Simulation summary

At the r2SCAN meta-GGA level, NdCo₂In (space group Pmma) (remark: 4f moments left out; the magnetic order is undecided) shows a magnetic moment per atom of 0.9 μ_B/atom.